Computed values

r²SCAN run on hexagonal wurtzite AlN containing scandium on 41.7% of cation sites, arranged as whole columns along [0001], fully relaxed Al28Sc20N48 supercell, single-domain finished: piezoelectric tensor element e33 = 2.83 C/m², piezoelectric tensor element e31 = -0.77 C/m², piezoelectric tensor element e15 = -0.21 C/m², e31,f piezoelectric coefficient of a substrate-clamped film = -2.78 C/m²
r²SCAN run on wurtzite GaN with Er on 8.33% of the cation sites, stress-free, one quasi-random Ga44Er4N48 cell, single domain (remark: not checked against measurements) finished: piezoelectric tensor element e33 = 1.01 C/m², piezoelectric tensor element e31 = -0.46 C/m², piezoelectric tensor element e15 = -0.28 C/m², e31,f piezoelectric coefficient of a substrate-clamped film = -0.78 C/m²